DFT results

| Formula | System | Theory | As off-centering distance d_off [Å] |
|---|---|---|---|
| GaP | Ga-site As (AsGa), defect charge of +2 | r²SCAN | 0.00 |